First-principles data

Crystal  Symmetry  System  Theory  Remark  Result
Si₂Sn  Imm2  [010], [001] shear strain component = +3.38%  GGA-PBE  doubtful: the gap is so narrow that the bands may be inverted  direction-averaged hole mass mh (harmonic mean) 0.122 m_0
rosiaite-type nickel(II) antimonate  -  -  LDA  -  mean atomic volume 11.1 Å^3/atom